Simulation summary

Task: estimate the HISS result for the (10-10) surface plane of beta2-ThNa2F6 (15.6 Å slab).
Answer: valence band maximum below the vacuum level 10.27 eV

Task: estimate the PBEsol result for rhombohedral Co2Se3 (cobalt(III) selenide) (R-3c).
Answer: stiffness matrix element C33 155.3 GPa, stiffness matrix element C44 77.52 GPa, νH 0.296, isotropic aggregate VP 5.393 km s⁻¹, transverse acoustic velocity vT in polycrystalline form 2.901 km s⁻¹ and elastic Debye temperature θD 383.6 K

Q: What does PBEsol give for a neutral Zn vacancy defect (Vac_Zn) (next to 3 Sn) in trigonal ordered Ba0.5Sr0.5ZnSi0.5Sn0.5 (P3m1) (vs. pure elements, 24 atoms/cell)?
A: The ΔEf is 0.85 eV.

Task: estimate the SCAN+rVV10 result for Al substituting for Zn in MgCdZn2O4 (Pmm2) (1 in 8).
Answer: calculated largest energy gap near the Fermi level 1.157 eV and calculated occupied-unoccupied gap 0.000 eV

Task: estimate the HSE06 result for the (001) surface plane of cubic PuB12 (plutonium dodecaboride) (Fm-3m) (3.7 Å slab).
Answer: magnetic moment 0.35 Bohr magnetons per atom

Task: estimate the PBEsol+D3(BJ) result for the (101) surface plane of tetragonal Sr3Al2O6 (tristrontium aluminate) (I4/mmm) (11.0 Å slab).
Answer: valence band maximum below the vacuum level 4.48 eV

Q: What does r2SCAN give for a neutral Y vacancy (site 1 of 3) in Y5Zr3N8 (R-3m) (32-atom cell, from the pure elements)?
A: The ΔEf is 4.95 eV.

Q: What does SCAN+rVV10 give for a Sb dopant on an Ag site (Sb_Ag) in alpha-silver gallium oxide (1-in-7 replacement) (remark: doubtful: it includes the strain energy of another functional's geometry)?
A: The substitution energy is 0.56 eV.

Q: What does HISS give for cubic Pd3Sb2S2 (I2_13)?
A: The density of states within about 0.4 eV of the Fermi energy is 0.198 states/eV per atom.

Q: What does HSE06 give for a neutral Ga vacancy in AgCu2GaS4 (Pmn21) (32-atom cell)?
A: The density of states within about 0.4 eV of the Fermi energy is 0.489 states/eV per atom.

Q: What does HSE06 give for monoclinic Li3VO4 (lithium orthovanadate) (P2/c)?
A: The CBM effective mass is 3.02 m_e.

Task: estimate the HSE06 result for tetragonal AuAgLa4Li2O4Se4 (I-42m).
Answer: volume per atom 19.4 Å³/atom

Task: estimate the optB88-vdW result for the (010) surface of Tl5BiSe4 (C2/m) (8.6 Å film).
Answer: valence band maximum below the vacuum level 4.65 eV

Q: What does LDA give for a neutral Co vacancy in CaCoGa4 (Pmma) (24-atom cell)?
A: The density of states within about 0.4 eV of the Fermi energy is 0.347 states/eV per atom.

Q: What does PBEsol give for orthorhombic inverse perovskite Sr3SiO?
A: The formation enthalpy is -1.39 eV per atom.

Q: What does HLE16 give for the (110) surface plane of tetragonal BiMnO4 (I4_1/amd) (5.1 Å slab)?
A: The magnetic moment is 0.33 Bohr magnetons per atom.

Task: estimate the r2SCAN+D3(BJ) result for trigonal Ag2TeI6 (P-31m) (remark: doubtful).
Answer: orientationally averaged effective hole mass (harmonic average) 0.857 m_e

Q: What does EAM (force field) give for hexagonal Al3PdTa2 (P6_3/mmc) (remark: doubtful: it relaxed to a cell whose proportions differ from the given one's by over 8%)?
A: The polycrystalline shear modulus in the Voigt-Reuss-Hill approximation is 28.09 GPa, the Young's modulus E in the Hill approximation is 78.78 GPa, the stiffness matrix element C11 is 176.9 GPa, the stiffness matrix element C12 is 113.7 GPa, the stiffness matrix element C13 is 108.3 GPa and the stiffness matrix element C33 is 193.7 GPa.

Task: estimate the PBEsol result for a neutral Au-on-Na antisite in Na3AuIn2 (Fd-3m) (24-atom cell, from the pure elements).
Answer: ΔEf 0.24 eV

Q: What does r2SCAN give for a Sn dopant on a Sb site (Sn_Sb) (3-fold site) in monoclinic Mg2Ra3Sb4 (C2/m) (1-in-16 replacement)?
A: The substitution energy is 1.77 eV.

Task: estimate the HSE06+D3(BJ) result for Si substituting for Sn (site 1 of 2) in Sn2GeSSe5 (P3m1) (1 in 8).
Answer: calculated largest energy gap near the Fermi level 0.628 eV and calculated occupied-unoccupied gap 0.628 eV

Q: What does PBEsol give for the (11-20) surface of KBiSeTe (R3m) (4.4 Å film)?
A: The valence band maximum below the vacuum level is 4.51 eV.

Q: What does HSE06 give for a neutral Ge vacancy in IrGeP (Pmn21) (24-atom cell)?
A: The calculated largest energy gap near the Fermi level is 0.599 eV and the calculated occupied-unoccupied gap is 0.599 eV.

Q: What does HSE06 give for neutral interstitial H (H_i) in trigonal Bi2AuZr6 (P31m) (vs. pure elements, 27 atoms/cell) (remark: doubtful: it includes the strain energy of another functional's geometry)?
A: The ΔEf is -0.63 eV.

Q: What does SCAN give for diamond cubic tin?
A: The density of states within about 0.4 eV of the Fermi energy is 0.095 states/eV per atom.

Task: estimate the LDA result for the (110) surface plane of tetragonal ordered InAs0.5Sb0.5 (I-42d) (8.9 Å slab).
Answer: conduction band minimum below the vacuum level 4.25 eV

Q: What does HSE06 give for the (10-11) surface plane of rhombohedral Ga8Ni6Mg (R-3) (11.2 Å slab)?
A: The calculated bandgap energy is 0.00 eV.

Q: What does PBEsol give for the (010) surface plane of monoclinic Cd2P3I (C2/c) (9.3 Å slab)?
A: The conduction band minimum below the vacuum level is 4.35 eV.

Task: estimate the PBEsol result for triclinic Zn3Mg2S2O3 (P1).
Answer: total (electronic + ionic) dielectric constant 9.1

Task: estimate the r2SCAN+D3(BJ) result for a neutral Se vacancy (site 2 of 3) in HfTiSe3Te (Pm) (24-atom cell, from the pure elements).
Answer: ΔEf 3.04 eV

Q: What does r2SCAN give for monoclinic Pt5Fe (C2/m)?
A: The magnetic moment is 0.84 Bohr magnetons per atom.

Task: estimate the GW (G0W0@PBE) result for orthorhombic CoPTe (Pca2_1).
Answer: calculated bandgap energy 0.92 eV